Computed values

When Al$_8$Pt$_4$RhIr (P2/m, monoclinic) is calculated with rev-vdW-DF2, the volume is 15 Å³/atom.
We ran HSE06 on NaAgZn2F6 (P4/mmm) and found that its density is 4.779 g/cm³, its mean distance to the nearest neighbour is 2.177 Å, its lattice constant a is 4.025 Å, its lattice constant c is 8.056 Å and its mean distance from the Na site to its 12 nearest neighbours is 2.833 Å.
When ErNaTe$_2$ (R$\bar{3}$m, rhombohedral) is calculated with MACE-MPA-0 (machine-learned potential) (remark: without LO-TO splitting), the top optical phonon is 154 cm-1.
We ran HSE06 on Fe$_3$TiHfAs$_2$ (R3m, rhombohedral) and found that its volume is 13 Å³/atom.
We ran r²SCAN on In2Al3P4Sb (Imm2) and found that its energy of formation is -0.5 eV/atom.
We ran HSE06 on MoLiNaO$_4$ (I$\bar{4}$, tetragonal) and found that its energy of formation is -2.1 eV/atom.
When Y2Ag4In3 (P-3m1) is calculated with AM05, the calculated band gap is 0.0 eV.
We ran vdW-DF2 on VMo$_3$S$_8$ (P$\bar{6}$m2, hexagonal) (+1.5% biaxial strain in the (0001) plane) and found that its net moment is 0.1 μB/atom.
We ran PBEsol on Ga$_4$SbBi$_3$ (R3m, rhombohedral) and found that its volume is 31 Å³/atom.
We ran PBEsol on Zn$_6$NiCoRh$_4$ (I4/mmm, tetragonal) and found that its volume is 13 Å³/atom.
When Cu$_3$SnO$_4$ (Fmm2, orthorhombic) is calculated with r²SCAN, the density of states within about 0.4 eV of the Fermi level is 0.619 states/eV per atom, the spin polarisation near the Fermi level is -57.81 % and the largest spin moment on one atom is 0.279 μB.
When TiVCr2N4 (Pmm2) (at 3 GPa) is calculated with mBEEF (remark: doubtful), the net moment is 0.4 μB/atom.
When Y$_2$SrS$_3$ (P$\bar{3}$m1, trigonal) (P-3m1 order with 17% unlike pairs) is calculated with HSE06 (remark: doubtful: it includes the strain energy of another functional's geometry), the energy of formation is -2.2 eV/atom.
We ran r²SCAN+rVV10 on Ni$_3$Ta$_4$ (P6/mmm, hexagonal) and found that its volume is 14 Å³/atom.
We ran HSE06 on AgInSc$_2$Se$_4$ (P2/m, monoclinic) (remark: doubtful: the gap is so narrow that the bands may be inverted) and found that its mean electron mass is 0.63 m_e.
When CuCo$_4$ (R$\bar{3}$m, rhombohedral) is calculated with MACE-MPA-0 (machine-learned potential), the volume is 11 Å³/atom.
When ordered Na$_{0.5}$K$_{2.5}$P (P3m1, trigonal) is calculated with HSE06, the mean electron mass is 0.16 m_e.
We ran MACE-MPA-0 (machine-learned potential) on Bi$_3$La$_4$Te (P2/c, monoclinic) (+0.5% biaxial strain in the (100) plane) and found that its energy relative to the unstrained cell is 0.412 meV/atom and its mean in-plane stress, positive in tension is 0.357 GPa.
We ran r²SCAN+D3(BJ) on LuHI2 (P63/mmc) (+0.8% uniaxial strain along [11-20]) and found that its volume is 26 Å³/atom.
When Hf2CrPt (P4/mmm) is calculated with SevenNet-0 (machine-learned potential) (remark: doubtful: it relaxed to a cell whose proportions differ from the given one's by over 8%), the energy of formation is -0.7 eV/atom.
We ran AM05 on hexagonal SrNiO3 (P63/mmc) (+0.8% biaxial strain in the (11-20) plane) and found that its volume is 12 Å³/atom.
When CaCu6As2 (P4/mmm) (+1.12% shear strain between [110] and [001]) is calculated with SCAN+rVV10, the density of states within about 0.2 eV of the Fermi level is 0.306 states/eV per atom.
When MnFe2Ni (P4/mmm) (+1.6% biaxial strain in the (001) plane) is calculated with HSE12s, the calculated band gap is 0.0 eV.
We ran HISS+SOC on In$_2$Ca$_3$As$_4$ (C2/m, monoclinic) and found that its calculated smallest direct gap is 1.303 eV.
When AuCs$_2$As (Cmcm, orthorhombic) is calculated with HSE06, the volume is 38 Å³/atom.
We ran PBEsol on SnC (R3m) and found that its lowest optical phonon at the zone centre (negative if imaginary) is 13.13 cm⁻¹.
When Ni$_2$Nb (P6$_3$/mmc, hexagonal) (-3% biaxial strain in the (0001) plane) is calculated with CHGNet 0.3.0 (machine-learned potential), the volume is 13 Å³/atom.
When ordered MgS$_{0.5}$Se$_{0.25}$Te$_{0.25}$ (P3m1, trigonal) is calculated with r²SCAN, the hole mass (harmonic mean over directions) is 0.517 m_e.
When H$_4$CuO$_2$Cl$_2$ (Pmna, orthorhombic) is calculated with PBEsol0, the calculated band gap is 4.0 eV.
When Ir$_7$V (P$\bar{6}$m2, hexagonal) is calculated with r²SCAN, the volume is 14 Å³/atom.
When Ca3InNSb2 (Immm) is calculated with HSE06, the density of states within about 0.2 eV of the Fermi level is 0.050 states/eV per atom.
When FeGeAl (I4mm, tetragonal) is calculated with PBEsol, the energy of formation is -0.2 eV/atom.